Simulation summary

AuIn (space group P21/m), neutral Au vacancy, 24-atom cell, Au-rich; MACE-MPA-0 (machine-learned potential); formation enthalpy: 0.60 eV
hafnium tantalum niobium carbide (HfTa2Nb2C5) (space group C2/m, No. 12), Ge(C) (next to 1 Hf, 2 Nb and 3 Ta), 1 of 15 replaced; r2SCAN+SOC; N(E) within ~0.4 eV of E_F: 0.313 states/eV per atom
potassium strontium thorium sulfide (K2SrThS4) (space group P2/m, No. 10), neutral V(K) (site 1 of 2), calculated in a cell of 48 atoms; DFT-LDA (remark: doubtful); net spin magnetic moment per cell: 0.346 μ_B; highest spin moment of any atom: 0.059 μ_B
barium strontium tantalum oxide (Ba3SrTa2O9) (space group P-3m1, No. 164), H(O) (6-fold site), 1 of 27 replaced; r2SCAN+D3(BJ)-ATM; calculated width of the largest electronic gap close to E_F: 4.056 eV; calculated energy of the lowest unoccupied state relative to the highest occupied state: 0.000 eV
zirconium sulfide (Zr3S) (space group Cmcm, No. 63); PET-MAD-S 1.6 (machine-learned potential); ΔH_f: -0.94 eV atom⁻¹
L12 PtNi3, Pd(Ni), 1 of 24 replaced; r2SCAN+rVV10 (remark: doubtful: it includes the strain energy of another functional's geometry); substitutional energy: 0.29 eV
zirconium titanium germanide (Zr2Ti3Ge4) (space group P21/c, No. 14), (010) facet, d_slab = 13.8 Å; GGA-PBEsol; N(E) within ~0.2 eV of E_F: 0.764 states/eV per atom
Cd2SeTe(100) (space group P4/nmm, No. 129), d_slab = 4.2 Å; r²SCAN; electron affinity (EA): 3.99 eV